Formula & Case & Theory & Electron affinity [eV] & lab value \\
\hline
alpha-Al$_{2}$O$_{3}$ & (0001) surface plane, 6.6 Å thick layer & PW91 & 2.02 & Al2O3 (amorphous): electron affinity = 3 eV \\